DFT results

CsF<sub>4</sub>Zn (C2/c) by r²SCAN -> hole effective mass along a* 2.3 m0, effective mass of holes in the b direction 3.1 m0, m*<sub>h</sub>,∥c 3.3 m0
FeGe<sub>2</sub>O<sub>6</sub>Zn (C2/c) by r²SCAN+U -> m*<sub>h</sub>,∥c 4.8 m0
C<sub>8</sub>H<sub>5</sub>FeNO<sub>2</sub> (P2<sub>1</sub>2<sub>1</sub>2<sub>1</sub>) by r²SCAN+rVV10 -> hole effective mass along the a axis 46 m0
Ag<sub>2</sub>Cr<sub>2</sub>S<sub>6</sub>Si (C2/m) by r²SCAN -> effective mass of holes in the b direction 0.58 m0, effective mass of holes at 6° to the a-axis 2.2 m0, hole mass 6° off the ab-plane normal 4.9 m0
Br<sub>6</sub>Cl<sub>2</sub>Fe<sub>2</sub>Hg (P-3) by r²SCAN+U+rVV10 -> hole eff. mass (ab plane) 4.2 m0, m*<sub>h</sub>,∥c 2.6 m0
Sr2ScTaS6 (P21/c) by r²SCAN -> hole effective mass at 13° from the c axis 0.56 m0, m<sub>h</sub>* (13° from a*) 0.72 m0, effective mass of holes in the b direction 0.80 m0
As<sub>5</sub>AuSr<sub>8</sub> (I-4) by r²SCAN+rVV10 -> hole eff. mass (ab plane) 1.3 m0, m*<sub>h</sub>,∥c 1.9 m0
C<sub>4</sub>H<sub>10</sub>ClNO (P-1) by r²SCAN+rVV10 -> hole effective mass at 21° from [10−1] 4.0 m0, hole effective mass at 13° from [101] 5.4 m0, hole effective mass at 6° from the b axis 7.6 m0
CsMnI<sub>3</sub> (cesium manganese iodide) (P6<sub>3</sub>/mmc) by r²SCAN+U+rVV10 -> hole eff. mass (ab plane) 1.4 m0, m*<sub>h</sub>,∥c 6.0 m0
Cl<sub>4</sub>MnPb (I4<sub>1</sub>/amd) by r²SCAN+U+rVV10 -> hole eff. mass (ab plane) 1.4 m0, m*<sub>h</sub>,∥c 34 m0
Cs2PdH2 (I4/mmm) by r²SCAN+rVV10 -> hole eff. mass (ab plane) 1.4 m0, m*<sub>h</sub>,∥c 40 m0
C<sub>12</sub>H<sub>44</sub>Cl<sub>12</sub>In<sub>2</sub>N<sub>6</sub>O<sub>4</sub> (P-1) by r²SCAN+rVV10 -> hole effective mass along the a axis 6.6 m0
Na2ReBr6 (R-3) by r²SCAN+rVV10 -> hole eff. mass (ab plane) 2.6 m0, m*<sub>h</sub>,∥c 2.8 m0
Tl4PaS4 (C2/m) by r²SCAN+rVV10 -> effective mass of holes in the b direction 10 m0, hole effective mass along the a axis 41 m0
Na<sub>2</sub>Sc<sub>2</sub>Se<sub>6</sub>Zr (C2/m) by r²SCAN+rVV10 -> hole effective mass along the a axis 0.35 m0, effective mass of holes in the b direction 0.36 m0, effective mass of holes along c* 6.7 m0
F<sub>8</sub>Ni<sub>3</sub>Rb<sub>2</sub> (C2/m) by r²SCAN+U -> hole effective mass at 7° from the c axis 6.0 m0, effective mass of holes in the b direction 13 m0, m<sub>h</sub>* (7° from a*) 18 m0
CaCrO<sub>4</sub> (calcium chromate) (Cmcm) by r²SCAN -> hole effective mass along the a axis 1.1 m0, effective mass of holes in the b direction 4.4 m0, m*<sub>h</sub>,∥c 23 m0
Ag<sub>2</sub>O<sub>4</sub>ScY (P-3m1) by r²SCAN -> hole eff. mass (ab plane) 1.7 m0, m*<sub>h</sub>,∥c 4.9 m0
MgSe<sub>2</sub>O<sub>5</sub> (magnesium diselenite) (Pbcn) by r²SCAN -> m*<sub>h</sub>,∥c 0.61 m0, effective mass of holes in the b direction 2.5 m0, hole effective mass along the a axis 4.2 m0
CaF<sub>6</sub>Rb<sub>3</sub> (P-1) by r²SCAN -> hole effective mass along [111] 2.0 m0
Ag5MgSbO6 (P-31c) by r²SCAN -> hole eff. mass (ab plane) 1.4 m0, m*<sub>h</sub>,∥c 1.0 m0
AlCuGeTe<sub>4</sub> (I-4) by r²SCAN+rVV10 -> hole eff. mass (ab plane) 0.38 m0, m*<sub>h</sub>,∥c 0.55 m0
CaH<sub>6</sub>NaY (P-6) by r²SCAN -> hole eff. mass (ab plane) 2.0 m0, m*<sub>h</sub>,∥c 1.4 m0
CdO (cadmium oxide) (I4/mcm) by r²SCAN -> hole eff. mass (ab plane) 3.3 m0, m*<sub>h</sub>,∥c 0.45 m0
CsI<sub>6</sub>U (R-3) by r²SCAN+U -> hole eff. mass (ab plane) 7.0 m0, m*<sub>h</sub>,∥c 7.0 m0
AuInSe<sub>2</sub> (P-1) by r²SCAN+rVV10 -> hole mass 22° off the (010) normal 0.56 m0, effective mass of holes at 14° to the a-axis 1.1 m0, hole effective mass at 20° from [111] 3.0 m0
FrRbS<sub>2</sub> (Imm2) by r²SCAN+rVV10 -> effective mass of holes in the b direction 1.1 m0, m*<sub>h</sub>,∥c 2.4 m0, hole effective mass along the a axis 3.6 m0
Cs<sub>3</sub>KO<sub>8</sub>Te<sub>2</sub> (P-3m1) by r²SCAN -> hole eff. mass (ab plane) 19 m0, m*<sub>h</sub>,∥c 7.7 m0
C<sub>2</sub>O<sub>6</sub>RbTl (C2/c) by r²SCAN -> effective mass of holes in the b direction 1.6 m0, effective mass of holes at 2° to the a-axis 2.1 m0, hole mass 2° off the ab-plane normal 46 m0
C<sub>14</sub>H<sub>18</sub>N<sub>2</sub>O (P-1) by r²SCAN+rVV10 -> hole effective mass along the a axis 1.6 m0, hole mass 6° off the (010) normal 42 m0
C12H19Cl3N2O (P1) by r²SCAN+rVV10 -> hole effective mass at 11° from the b axis 4.8 m0, effective mass of holes at 8° to the a-axis 12 m0
O<sub>6</sub>PdPt<sub>2</sub>Sr (Cmmm) by r²SCAN -> hole effective mass along the a axis 1.1 m0, m*<sub>h</sub>,∥c 2.4 m0, effective mass of holes in the b direction 5.2 m0